Computed values

With HSE06 on r2SCAN geometries, we obtain for an O atom (bonded to 2 In and 1 Zn; to 2 In and 2 Zn without the defect; 3.46 Å from the defect) at interstitial H (charge -1; as a hydroxyl; nearest metals Zn at 2.4 Å, In at 2.5 Å, Zn at 2.6 Å, In at 2.8 Å and In at 3.1 Å) in indium zinc oxide (amorphous, 2 In per 1 Zn) (remark: such values missed their lab check; a learned potential made the glass; metals trap two of the electrons, and in HSE06 such forms are almost never as stable as charge +1; includes a lasting rearrangement of the glass) an electric quadrupole coupling constant C_Q of the O-17 nucleus of 4.15 MHz.

With r2SCAN+rVV10, we obtain for the band of the O-H stretch of hydrogen-bonded OH bonded to Si (one mode per cell) at the reacting site before the step O-HfCl3* + N2H4 → O-HfCl2(NHNH2)* + HCl (earlier: HfCl4 binds at O-H and loses Cl as HCl) on α-cristobalite SiO$_{2}$(101) with a single-silanol density of 4.9 nm⁻² (cell area 1.6 nm²) a mean length of the bonds involved in the stretch of 0.969 angstrom, a bond-projected interatomic force constant in Cartesian coordinates of 45.3 eV/Å² and a hydrogen-to-chlorine distance in the hydrogen bond of 2.26 angstrom.

With HSE06 on r2SCAN geometries, we obtain for an In atom (bonded to 5 O; to 7 O without the defect; 2.84 Å from the defect) at interstitial H (charge -1; as H on metal; nearest metals In at 1.9 Å, In at 2.1 Å, Ga at 2.3 Å, Ga at 2.6 Å and In at 2.8 Å) in amorphous 10:1:1 indium-gallium-zinc oxide (remark: such values missed their lab check, which had only other elements; a learned potential made the glass; usually not the lowest form at this charge) a ¹¹⁵In quadrupolar coupling constant C_Q of 225 MHz.

With r2SCAN meta-GGA, we obtain for a Ga atom (bonded to 4 O; 3.68 Å from the defect) at an O vacancy (charge 0; the missing O was bonded to 3 Ga; nearest metals Ga at 1.5 Å, Ga at 1.5 Å, Ga at 3.4 Å, Ga at 3.7 Å and Ga at 3.7 Å) in indium gallium oxide (amorphous, 1 In per 5 Ga) (remark: not checked against measurements; a learned potential made the glass; includes a lasting rearrangement of the glass; with the core hole its sign may differ) a Ga 1s binding energy shift in the initial-state approximation, relative to the Ga mean in the pristine film of 0.20 eV and an initial-state contribution to the Ga 1s binding energy shift, referenced to the same atom with no defect present of -0.05 eV.

With DD-RSH-CAM, we obtain for P on Al's site in GaAlSb2 (space group P-4m2) (an ordered alloy) a no-phonon line energy for hole trapping by the defect in charge state 0 of 0.67 eV, a relaxation energy for hole capture in charge state 0 of 0.10 eV, an avg. phonon energy (h⁺ capture at q = 0) of 24 meV, a lower-bound Huang-Rhys factor for capture of a hole by the defect with charge 0 of 4.1, a classical NMP hole-capture barrier (initial charge state 0) of 0.81 eV and an E$_{em}$ (radiative h⁺ capture, initial charge 0) of 0.57 eV.

Calculations on a surface Mo atom (bonded to 10 Mo, and to O of the adsorbate; 1.2 Å below the adsorbate-free surface's top heavy atom) beside reacted 2,2,6,6-tetramethyl-3,5-heptanedione (enol) (split into C11H19O2 (on Mo) and H (on O)) on Mo(110)-(2×1)-O (θ = 1/2, 3-fold hollow sites) (coverage 0.55 × 10¹⁴ cm⁻²) with PBEsol ΔSCF on r2SCAN+rVV10 geometries (remark: its lab check passed, but had no case like this; other products may be lower) yield a binding energy of the Mo 3d5/2 photoemission line (zero at the Fermi level, calibrated using one measured line) of 227.71 eV and a molybdenum 3d5/2 core-electron binding energy shift (ΔCEBE) from the same level in the substrate of -0.19 eV.

With HSE06 ΔSCF on r2SCAN+rVV10 geometries, we obtain for an N atom (in C7H12HfNO; bonded to 2 C and Hf, and to Hf of the surface) of the adsorbed product of the step O-Hf(C5H5)(NMe2)2* + H2O → O-Hf(C5H5)(NMe2)(OH)* + HNMe2 (earlier: HfCp(NMe2)3 binds at O-H and loses NMe2 as HNMe2) on hydroxylated monoclinic HfO2(001), with 7.6 bridging OH per nm² (coverage 0.95 per nm²) (remark: its lab check passed, but had no case like this; the product may have lower forms) a BE(N 1s) relative to E$_{vac}$ of the surface prior to adsorption (single-line experimental calibration) of 402.96 eV.

Calculations on a Ga atom (neighbours O at 1.87, 1.88, 1.93, 1.94 and 2.11 Å; nearest metal Ga at 2.85 Å; 3.89 Å from the defect) at an O vacancy holding one H (charge 0; as H on metal; the missing O was bonded to 3 Ga; nearest metals Ga at 1.6 Å, Ga at 1.8 Å, Ga at 2.3 Å, Ga at 3.3 Å and Ga at 3.7 Å) in amorphous form of Ga$_{2}$O$_{3}$ with r2SCAN meta-GGA (remark: a learned potential made the glass; this form is never the stable one in HSE06) yield a site-projected s spin magnetisation (PAW sphere) of 0.003 electrons, a spin-up minus spin-down p occupancy of the atom's PAW sphere of 0.002 electrons and a d-projected spin population within the atomic PAW sphere of 0.001 electrons.

With r2SCAN meta-GGA, we obtain for Pd on Ga's site in zinc-blende GaP (space group F-43m) (net spin 2 μB at charge +1 and 3 μB at charge 0) (remark: the spin is unsure; such energies were too low in their lab check) a vertical photoluminescence energy for electron capture at charge +1 of 1.67 eV, an E$_{opt}$ (vertical), electron photoionization to the conduction band from charge 0 of 1.82 eV and a vertical photoionization energy for hole emission from charge state +1 of 0.18 eV.

With r2SCAN molecular dynamics, we obtain for one impact of a neutral 25 eV Ar atom on reconstructed variant of F-bearing amorphous Al$_{2}$O$_{3}$ (incident normally, aim point 0.1 Å from the uppermost atom, F, path passing F 1.3 Å above the top at 0.07 Å and Al at the top at 0.98 Å, slab at 0 K) (remark: one trajectory, not a mean; a learned potential made the glass) a maximum F recoil energy in the slab of 15.52 eV.

With r2SCAN+rVV10, we obtain for Hf$_{0.5}$Zr$_{0.5}$O$_{2}$ (polar orthorhombic Pca2₁) doped with Zn on 3.12% of the cation sublattice and charge-balanced by vacancies on 1.56% of O sites ((001)-oriented film at +2% epitaxial strain, biaxial, one Zr$_{16}$Hf$_{15}$ZnO$_{63}$ special quasirandom structure, uniform switching in which polar layers become spacers and vice versa) (remark: not checked against measurements) an energy of the polarization-reversed state with respect to the starting state, for a fixed dopant arrangement of 10.3 meV per formula unit and a half of the polarisation reversal 2P_s along the c-axis of 42.8 μC/cm2.

Calculations on near-interface O interstitial in Al$_{2}$O$_{3}$/Si(001) (interface 2 (lower (001) face of Si, against Al$_{2}$O$_{3}$), 1.9 Å into the Si, coordinated by 2 Si in charge state 0 and by 2 Si in charge state -2) with HSE06 hybrid DFT (remark: one site in one model; includes a wider rearrangement of the stack; its rebonding leaves an atom further out short of a bond; not converged with the cell's size; its depth differs with its charge; this method missed its lab check) yield a spacing of the (q/q−1) and (q+1/q) charge transition levels, U_eff = ε(q/q−1) − ε(q+1/q), at q = -1 of -0.17 eV.

With TASK, we obtain for substitutional Zn on an Al site near the amorphous Al$_{2}$O$_{3}$/amorphous InGaZnO$_{4}$ interface (4-coordinated site (all O) in amorphous Al$_{2}$O$_{3}$, 2.0 Å away from interface 2) (remark: one site in one model; a metastable level in HSE06; the glass itself may hold the carrier; the same calculation in HSE06 missed its lab check) a (0/-1) charge transition level above the a-InGaZnO$_{4}$ VBM of 0.25 eV.

With DFT (PBEsol), we obtain for the band of the antisymmetric B-H stretch of BH2 bonded to B (one mode per cell) at the reacting site after the step Si-H* + B2H6 → Si-B2H5* + H2 on Si(100)-(2×1):H with one H bonded to each Si of every dimer (cell area 1.2 nm²) (remark: the product may have lower forms) a mean length of the bonds involved in the stretch of 1.202 angstrom.

Calculations on Au on Hf's site in HfZrO4 (space group Pc) (polar orthorhombic phase, Hf and Zr in alternate (001) planes, charge 0, spin 1/2, about C1 symmetry, nucleus: O with 2 Hf at 2.04 to 2.12 Å and 1 Zr at 2.16 Å, 2.52 Å from the atom with the most spin) with HSE06 hybrid DFT yield a ¹⁷O principal hyperfine coupling constant (smallest in magnitude) of -1.69 MHz, an intermediate-magnitude principal value of the ¹⁷O hyperfine tensor of -1.86 MHz, a principal component of A(¹⁷O) with the largest absolute value of -28.9 MHz and a core-polarization contribution to the ¹⁷O isotropic hyperfine coupling constant of 7.59 MHz.

With HSE06 on r2SCAN geometries, we obtain for an O atom (neighbours Ga at 2.02 Å (which has 5 O), Ga at 2.04 Å (5 O), In at 2.17 Å (5 O), In at 2.24 Å (5 O); 2.66 Å from the defect) at an O vacancy holding one H (charge -1; as H on metal; the missing O was bonded to 3 In and 1 Ga; nearest metals Ga at 1.8 Å, In at 2.2 Å, In at 2.4 Å, In at 2.7 Å and Ga at 2.8 Å) in indium gallium oxide (amorphous, 1 In per 2 Ga) (remark: such values missed their lab check; a learned potential made the glass; metals trap two of the electrons, and in HSE06 such forms are almost never as stable as charge +1; includes a lasting rearrangement of the glass) an electric quadrupole coupling constant C_Q of the O-17 nucleus of -1.95 MHz and an EFG asymmetry parameter η of 0.79.

With HSE06 hybrid DFT, we obtain for interstitial O in amorphous Ga-Zn oxide (Ga:Zn = 1:5) (at a site where it rests at charge 0 as a peroxide ion, with O bonded to Zn at 2.02 Å, Zn at 2.03 Å, Zn at 2.10 Å, and O bonded to Zn at 1.96 Å, Zn at 2.16 Å, Fermi level at the conduction band minimum, against ½O2) (remark: a learned potential made the glass; not checked against measurements, and a related check on crystals missed; a single hole may be bound too weakly; one site in one model; includes a lasting rearrangement of the glass) a formation energy of the defect in the -1 charge state of 0.17 eV.

With PBEsol on HSE06 geometries, we obtain for a Pd dopant on a Si site (Pd$_\text{Si}$) in beta-Si$_{3}$N$_{4}$ (space group P6$_{3}$/m) (charge -2, spin 1, about Cs symmetry, nucleus: Pd with 4 N at 2.03 to 2.06 Å, part of the defect and with the most spin) a spin-up minus spin-down electron count in the atom's Voronoi cell of 1.089 electrons.

With RPBE on rescaled r2SCAN geometries, we obtain for a free-standing 1.05 nm diameter [10-10] nanowire of Re (space group P63/mmc) (28 atoms per repeat) (remark: functionals differ widely on its moments) a maximum atomic magnetic moment of 0.00 μB.

With r2SCAN+rVV10, we obtain for polar orthorhombic (Pca21) Hf0.75Zr0.25O2 with Ca on 6.25% of the cation sites and compensating vacancies on 3.12% of the O sites (stress-free, one quasi-random Hf23Zr7Ca2O62 cell, uniform polarization reversal through the tetragonal structure) (remark: this method missed its lab check; the tetragonal structure is distorted; real films switch at far lower fields) an intrinsic coercive field for forward switching, from the steepest slope of the energy path of 13.7 MV/cm and an E$_{c}$ (intrinsic, max. path slope, backward) of 10.0 MV/cm.

With DFT (PBEsol), we obtain for diffusion of the pair of substitutional Co and a vacancy on Ni sites along the Σ3 (111)[1$\bar{1}$0] symmetric tilt grain boundary in CsCl-type NiAl (remark: not checked against measurements; a lower path may exist) an activation energy for migration along [1$\bar{1}$0] of 2.83 eV, an activation energy for migration along [11$\bar{2}$] of 2.83 eV, a lowest activation energy for migration along the boundary minus that in the bulk of -0.28 eV and a migration barrier in the easiest direction minus the bulk's, plus the segregation energy of -0.45 eV.

With r2SCAN+rVV10 on rev-vdW-DF2 geometries, we obtain for an ordered monolayer of the carboxylic acid C7H5F9O2 (R-COOH → RCOO* + ½ H2, R = 1H,1H,2H,2H-perfluorohexyl) on Ru(0001) (clean surface) (2.65 molecules per square nanometre, with 1 in the computational cell) (remark: this kind of calculation missed its lab check; such changes were mostly too negative) a coating-induced work function change of -0.80 eV.

Calculations on an O atom (bonded to 2 In and 1 Ga at 1.85 to 2.26 Å) in indium gallium oxide (amorphous, 1 In per 1 Ga) (no defects, quench #8) with r2SCAN with semicore states (remark: such values missed their lab check; a learned potential made the glass; the sign means little, as η is near 1) yield an electric quadrupole coupling constant C_Q of the O-17 nucleus of 2.85 MHz.

With ωB97X-D3(BJ), we obtain for the post-reaction complex of the abstraction NiCl$_{2}$ + GeH$_{3}$ → NiCl + GeH$_{3}$Cl in the gas phase (spin multiplicity 2) a r(Ni–Cl) of the scissile bond of 2.37 angstrom, a Mayer bond order (MBO) of the Ni–Cl bond cleaved during the reaction of 0.39, a Ge-Cl internuclear distance for the bond formed in going from reactants to products of 2.19 angstrom and a germanium-chlorine bond order from Mayer analysis for the bond that the reaction forms of 0.82.

Calculations on the reaction Ti(N(CH3)2)Cl* → TiCl* + N(CH3)2* on N/Ti-terminated TiN(100) with harmonic transition-state theory on RPBE//rev-vdW-DF2 (remark: an earlier saddle may be higher) yield a log10 of the forward rate constant in s⁻¹ at 200 °C of -4.1, a log10 of the forward rate constant in s⁻¹ at 300 °C of -1.0, a log10 of the forward rate constant in s⁻¹ at 400 °C of 1.1 and a log10 of the backward rate constant in site⁻¹ s⁻¹ at 300 °C and unit coverages of 10.7.

Calculations on the aqueous conversion of [Zn(C3H4N2)3(H2O)3]²⁺ (octahedral, singlet, ligand bound by 3 ring N, protonated at ring N ×3) to [Zn(C3H4N2)3(H2O)2]²⁺ (trigonal bipyramidal, singlet, ligand bound by 3 ring N, protonated at ring N ×3) (balanced by liquid water; ligand, in any protonation state: imidazole) with PBE0-D3(BJ)/SMD//B3LYP-D4 with no outer waters (remark: not checked against measurements) yield a standard Gibbs energy change (ΔG°, 25 °C) of -17.7 kJ mol⁻¹.

Calculations on a short-circuited Pt(001)/PbZr$_{0.5}$Ti$_{0.5}$O$_{3}$(001)/Pt(001) capacitor with a tetragonal P4mm film (16 cation planes thick, ending in (Zr,Ti)O2 below and PbO above, ordered alloy, fcc Pt strained to fit the film, abrupt single-domain model, polarized away from the top interface, at the interface that the polarization points away from) with r2SCAN+rVV10 (remark: not checked against measurements) yield a surface density of contacts between the film's O and the electrode's Pt of 6.3 per nm², a shortest O(film)–Pt(electrode) distance of 1.98 angstrom, a mean separation of film O and electrode Pt atoms in contact across the interface of 2.00 angstrom, a surface density of contacts between the film's Pb and the electrode's Pt of 6.3 per nm², a shortest Pb(film)–Pt(electrode) distance of 2.73 angstrom and a mean separation of film Pb and electrode Pt atoms in contact across the interface of 2.73 angstrom.

With r2SCAN+rVV10, we obtain for the reaction Si-C + H2S → Si-SH + H-C of one molecule with one Si-C bond in non-crystalline silicon oxycarbide containing 9 atom % C but no H (simulation cell Si$_{42}$C$_{10}$O$_{64}$) (at one 1.97 Å Si–C bond picked for a low product, with the attacked Si bonded to 3 O and 1 C, and the leaving C to 4 Si at 100°, 110° and 111° to the bond) (remark: this method missed its lab check on reaction energies; the glass is a bond-switching model) a reaction energy relative to the gas-phase molecule and the pristine glass (negative = exothermic) of -2.01 eV.

With transition-state theory on r2SCAN+rVV10, we obtain for the reaction Zn-O + H2O → Zn-OH + H-O of one molecule with one Zn-O bond in amorphous ZnSnO$_{3}$ network (single site picked for low TS energy, d(Zn–O) = 2 Å, attacked Zn coordination 4 O, leaving O coordination 2 Zn + 1 Sn, angles to the bond at that O = 97°, 125°) (remark: not checked against measurements; a learned potential made the glass; other bonds change too; may be several orders of magnitude too high; the search is unsure in glasses with a metal; includes a lasting rearrangement of the glass; no tunnelling or back reaction) a common logarithm of the rate per bond in s⁻¹ at sorption equilibrium with 1 bar of gas at 25 °C of 1.7.

Calculations on the ligand transfer F* + Al(C2H5)3 → C2H5* + AlF(C2H5)2, which hands C2H5 to a top Al atom (originally bonded to 5 F) on α-AlF3(01-12) at its fivefold site (1.92 nm² cell) with HSE06-D3(BJ)//r2SCAN+rVV10 (remark: not checked against measurements) yield a ΔE of the deepest bound state found vs. the separated reactants of -2.31 eV.

Calculations on C on As's site next to C on As's site in CuAu-I ordered InGaAs2 (space group P-4m2) (an ordered alloy, in its lowest form at each charge) with r2SCAN meta-GGA (remark: not checked against measurements) yield a relaxation volume of the defect with charge +2, electron chemical potential at the VBM of -6.4 Å³, a trace of the relaxation volume tensor for q = +2, E$_{F}$ at the CBM of 24.4 Å³, a dE_f/dε_∥ ((001) biaxial strain, tension positive, charge state +2, E$_{F}$ = E$_{VBM}$) of -48 meV/%, a min. dE_f/dε over orientations (uniaxial stress ∥ [100], tetragonal cell, tensile ε > 0, q = +2, E$_{F}$ = E$_{VBM}$) of -46 meV/% and a maximum strain derivative of the defect formation energy over orientations, uniaxial tension along [100] of the tetragonal cell, charge state +2, Fermi level at the VBM of -1 meV/%.

Calculations on a substrate-free ZrO$_{2}$ film with a thickness of 8 cation layers, cut parallel to the (011) plane of the polar Pca21 crystal (c-axis polarization, substitution of 2 F for one O on both sides of the slab (3 per side, cell area 38 Å²)) with one-shot HSE06 on r2SCAN+rVV10 orbitals and geometries (remark: not checked against measurements; includes the effect of the field from its faces' net charge) yield a surface excess energy per unit area, averaged over the top and bottom surfaces and referenced to the crystal and free HF and H$_{2}$O at 0 K of -0.818 J m-2 and an E$_{form}$ referenced to monoclinic P21/c bulk and free molecular HF and H$_{2}$O at 0 K of -179.1 meV per cation.